Crystal; Case; Method; Remark; Orders of magnitude in uptake-rate ratio, TiN(100) over SiO₂, at 150 °C; Orders of magnitude in uptake-rate ratio, TiN(100) over SiO₂, at 250 °C; Orders of magnitude in uptake-rate ratio, TiN(100) over SiO₂, at 350 °C
bare TiN(100) surface versus an amorphous SiO₂ surface with 4.1 OH per nm²; "initial uptake of tricarbonyl(1,3-cyclohexadiene)ruthenium after the inhibitor butylphosphonic acid (100 Pa; a full layer wherever it stays), precursor pressure of 10 Pa"; transition-state theory on rev-vdW-DF2//r2SCAN+rVV10 (no better than guessing on published processes); "this method missed its lab check on sticking probabilities; first steps on ideal surfaces, not a film's selectivity; one patch of a glass that a learned potential made; the slab has a lower form; this approach missed its lab check on selectivity; uptake on SiO2 is rough; uptake on TiN(100) may be too low"; -82.7; -67.4; -57.0